First-principles data

Within r2SCAN on HSE06 geometries, Li at the Zn position next to a Ga antisite on the Zn site in monoclinic InGaZnO4 in No. 10 (Ga and Zn ordered in rows, charge +1, spin 1/2, about C1 symmetry, nucleus: Zn with 4 O at 1.96 to 2.04 Å, 2.04 Å from the atom with the most spin) is found to have a CQ(⁶⁷Zn) of 12.6 MHz and a Voronoi spin population of the atom of 0.003 electrons. Within DD-PBE0 on HSE06 geometries, Zn at the Al position in AlN (charge 0, spin 1/2, about C3v symmetry, nucleus: Zn with 4 N at 1.97 to 2.23 Å, part of the defect, 2.23 Å from the atom with the most spin) is found to have a CQ(⁶⁷Zn) of 55.1 MHz and a Voronoi spin population of the atom of 0.047 electrons. Zn at the Ga position next to Ge at the Ga position in β-Ga2O3 in No. 12 (charge +1, spin 1/2, on the Ga site with 4 O at a mean 1.84 Å and the Ga site with 4 O at a mean 1.84 Å, about C1 symmetry, nucleus: Zn with 4 O at 1.87 to 2.01 Å, part of the defect, 2.01 Å from the atom with the most spin) was studied in DD-PBE0 on HSE06 geometries, where its CQ(⁶⁷Zn) equals -26.8 MHz and its Voronoi spin population of the atom equals 0.003 electrons. Ag on Zn's site next to a vacancy of Zn in wurtzite ZnO in P63mc (charge -2, spin 1/2, about Cs symmetry, nucleus: Zn with 4 O at 1.89 to 1.99 Å, 3.19 Å from the atom with the most spin, mean of 2 alike) was studied in PBEsol on HSE06 geometries, where its CQ(⁶⁷Zn) equals -11.9 MHz and its Voronoi spin population of the atom equals 0.007 electrons. Zn at the In position next to N at the O position in bixbyite In2O3 (charge +2, spin 1, on the In site with 6 O at a mean 2.19 Å, about C1 symmetry, nucleus: Zn with 4 O at 1.98 to 2.10 Å and 1 N at 2.21 Å, part of the defect, 2.21 Å from the atom with the most spin) was studied in DD-PBE0 on HSE06 geometries, where its CQ(⁶⁷Zn) equals 40.0 MHz and its Voronoi spin population of the atom equals 0.028 electrons. Within hybrid DFT (HSE06), Zn on B's site in BN in F-43m (charge +1, spin 1, about C3v symmetry, nucleus: Zn with 4 N at 1.79 to 1.83 Å, part of the defect, 1.83 Å from the atom with the most spin) is found to have a CQ(⁶⁷Zn) of -46.0 MHz, a η of 0.00, a Voronoi spin population of the atom of 0.141 electrons, a spin-up minus spin-down s occupation in the atom's PAW sphere of -0.019 electrons, a site-projected net spin of p character (PAW sphere) of 0.094 electrons and a Nd↑ − Nd↓ in the atom's PAW sphere of 0.109 electrons. Bi on Si's site next to Zn on Si's site in diamond cubic Si in Fd-3m (charge 0, spin 1/2, about Cs symmetry, nucleus: Zn with 3 Si at 2.33 to 2.44 Å and 1 Bi at 2.66 Å, part of the defect, 2.44 Å from the atom with the most spin) was studied in PBEsol on HSE06 geometries (remark: probably depends on the cell's size), where its CQ(⁶⁷Zn) equals -31.4 MHz and its Voronoi spin population of the atom equals 0.077 electrons. Within r2SCAN on HSE06 geometries, Zn at the Al position next to Cl at the O position in corundum (Al2O3) (charge +1, spin 1/2, about C1 symmetry, nucleus: Zn with 3 O at 1.84 to 1.90 Å and 1 Cl at 2.41 Å, part of the defect, 2.77 Å from the atom with the most spin) is found to have a CQ(⁶⁷Zn) of 53.3 MHz and a Voronoi spin population of the atom of 0.006 electrons. Zn at the Y position in cubic Y2O3 (charge 0, spin 1/2, on the Y site with 6 O at a mean 2.28 Å, about C1 symmetry, nucleus: Zn with 4 O at 2.00 to 2.21 Å, part of the defect, 2.86 Å from the atom with the most spin) was studied in DD-PBE0 on HSE06 geometries (remark: a lower, rearranged state exists; the sign means little, as η is near 1), where its CQ(⁶⁷Zn) equals 7.65 MHz. Within DD-PBE0 on HSE06 geometries, a Zn substitutional in diamond (C) (charge +1, spin 3/2, about Td symmetry, nucleus: Zn with 4 C at 1.82 Å, part of the defect, 1.82 Å from the atom with the most spin) is found to have a CQ(⁶⁷Zn) of 0.00 MHz and a Voronoi spin population of the atom of 0.338 electrons.